## ordered Sr0.5Ca1.5Ge in Pmc21
r2SCAN with HSE06 band edges results
p-type doping limit above the VBM: -0.43 eV
EC − EF at the n-type dopability limit: -0.56 eV

## Al2TeSe2 in I41md
r2SCAN+rVV10 with HSE06 band edges results
p-type doping limit above the VBM: 0.03 eV
EC − EF at the n-type dopability limit: 0.56 eV

## ordered CdTe0.875Se0.125 in F-43m
r2SCAN+rVV10 with HSE06 band edges results
p-type doping limit above the VBM: -0.23 eV
EC − EF at the n-type dopability limit: -0.47 eV

## Sr2PO3N in Pnma
r2SCAN with HSE06 band edges results
p-type doping limit above the VBM: 1.90 eV
EC − EF at the n-type dopability limit: 1.96 eV

## KBi4F13 in I-4
r2SCAN with HSE06 band edges results
p-type doping limit above the VBM: 1.30 eV
EC − EF at the n-type dopability limit: 1.97 eV

## Na2Cu2ZrS4 in C2/m
r2SCAN with HSE06 band edges results
remark: only lower bounds
p-type doping limit above the VBM: -0.51 eV
EC − EF at the n-type dopability limit: -0.01 eV

## MgBeSn2As4 in I-4
r2SCAN+rVV10 with HSE06 band edges results
p-type doping limit above the VBM: 0.29 eV
EC − EF at the n-type dopability limit: 0.02 eV

## Ca2SnO4 in Imma
r2SCAN with HSE06 band edges results
p-type doping limit above the VBM: 1.71 eV
EC − EF at the n-type dopability limit: -0.02 eV